{"formula": "gaseous SnMeF3", "case": "name: trifluoro(methyl)tin", "xc": "ωB97X-D3(BJ)", "net Hirshfeld charge on the Sn atom [e]": 0.83, "Hirshfeld (stockholder) charge of the coordinated methyl group [e]": 0.03, "charge on each fluorine atom by Hirshfeld partitioning [e]": -0.28}
{"formula": "gaseous Sn(CH2Ph)Cl3⁻", "case": "doublet, anion of: (benzyl)trichlorotin", "xc": "ωB97X-D3(BJ)", "net Hirshfeld charge on the Sn atom [e]": 0.35, "Hirshfeld charge on the benzyl ligand [e]": -0.28, "minimum Hirshfeld charge on a single Cl atom [e]": -0.38, "highest Hirshfeld charge on any Cl atom [e]": -0.32, "Hirshfeld atomic spin population of tin": 0.49, "Hirshfeld spin population on the benzyl ligand": 0.09}
{"formula": "gaseous SnH2(NMe2)2", "case": "name: bis(dimethylamido)dihydridotin", "xc": "ωB97X-D3(BJ)", "net Hirshfeld charge on the Sn atom [e]": 0.52, "Hirshfeld charge per terminal H on the central Sn atom [e]": -0.09, "Hirshfeld charge on each NMe2 ligand [e]": -0.17}
{"formula": "gaseous SnI4⁻", "case": "doublet, anion of: tin tetraiodide", "xc": "ωB97X-D3(BJ)", "net Hirshfeld charge on the Sn atom [e]": 0.21, "minimum Hirshfeld charge on a single I atom [e]": -0.31, "highest Hirshfeld charge on any I atom [e]": -0.30, "Hirshfeld atomic spin population of tin": 0.19, "lowest Hirshfeld spin population among the iodine atoms": 0.20, "highest Hirshfeld-partitioned spin population at a single I center": 0.21}
{"formula": "gaseous SnEtCl2", "case": "name: dichloro(ethyl)tin", "xc": "ωB97X-D3(BJ)", "net Hirshfeld charge on the Sn atom [e]": 0.46, "Hirshfeld charge of the ethyl ligand [e]": -0.01, "charge on each chlorine atom by Hirshfeld partitioning [e]": -0.22, "Hirshfeld atomic spin population of tin": 0.59, "ethyl group Hirshfeld spin population": 0.24, "Hirshfeld spin on each Cl": 0.08}
{"formula": "gaseous SnCl3(NHMe)", "case": "name: trichloro(methylamido)tin", "xc": "ωB97X-D3(BJ)", "net Hirshfeld charge on the Sn atom [e]": 0.60, "minimum Hirshfeld charge on a single Cl atom [e]": -0.18, "highest Hirshfeld charge on any Cl atom [e]": -0.16, "Hirshfeld charge on the methylamido ligand [e]": -0.09}
{"formula": "gaseous SnMe(NMe2)3", "case": "name: tris(dimethylamido)(methyl)tin", "xc": "ωB97X-D3(BJ)", "net Hirshfeld charge on the Sn atom [e]": 0.63, "Hirshfeld (stockholder) charge of the coordinated methyl group [e]": -0.08, "Hirshfeld charge on each NMe2 ligand [e]": -0.18}
{"formula": "gaseous Sn(SiH3)", "case": "name: (silyl)tin", "xc": "ωB97X-D3(BJ)", "net Hirshfeld charge on the Sn atom [e]": 0.14, "Hirshfeld (stockholder) charge q on the silyl ligand [e]": -0.14, "Hirshfeld atomic spin population of tin": 0.90, "Hirshfeld spin on the silyl ligand": 0.10}